Computed values

PBEsol gives a single Ir adatom on monolayer 1T-HfS2 (remark: the same calculation in r2SCAN+rVV10 missed its lab check on barriers) a ΔE_hop, easy direction of 0.613 eV. RPBE gives a lone W ad-atom on Nb(110) (remark: the same calculation in r2SCAN+rVV10 missed its lab check on barriers) a ΔE_hop, easy direction of 0.523 eV. r²SCAN+rVV10 gives a lone Pt ad-atom on Al(100) (remark: this method missed its lab check on barriers; the adatom is partly embedded, or the surface buckles under it) a ΔE_hop, easy direction of 2.283 eV. PBEsol predicts that a single Ru adatom on one layer of pseudomorphic Cu on Pt(111) (remark: not checked against measurements; the adatom is metastable, as it's lower once it enters or rearranges the surface; it's partly embedded in the top layer; functionals disagree on its spin; the added element's arrangement is assumed) has a ΔE_hop, easy direction of 0.438 eV and an Ea for exchange with a surface atom of 0.004 eV.